Computed values

DFT-LDA gives LuTaS2Se2 (#6) a calculated band gap of 0.00 eV.
r2SCAN+rVV10 gives CaPb2PSb (#156) (in the unit cell of CaCd2PSb) a calculated band gap of 0.00 eV.
DFT (PBEsol) gives Zn3PBi (Pmm2) (+0.8% biaxial strain in the (001) plane) a calculated band gap of 0.00 eV.
hybrid DFT (HSE06) gives TaNbO5 (#6) a calculated band gap of 3.15 eV.